{"formula": "zinc molybdenum nitride (ZnMoN2)", "sg": "P6_3/mmc", "xc": "LAK", "hole effective mass (harmonic mean over directions) [m0]": 0.781}